formula & space group & method & density of states within about 0.2 eV of the Fermi level [states/eV per atom] & shear modulus (Hill average) [GPa] & Young's modulus (Hill average) [GPa] & elastic constant C11 [GPa] & elastic constant C12 [GPa] & elastic constant C13 [GPa] \\
\hline
Sr$_{3}$Ga & P4/mmm & HSE12s & 0.669 & 11.67 & 28.58 & 33.90 & 9.96 & 10.91 \\